Calculated properties

r²SCAN predicts that the neutral Eu(i) defect in EuGaGe (P63/mmc) (36-atom cell, from the pure elements) has a ΔEf of 1.06 eV.

PET-OMat-S (machine-learned potential) gives a neutral Ga vacancy (site 2 of 4) in Ga4Al3As7 (Imm2) (28-atom cell, from the pure elements) a ΔEf of 3.20 eV.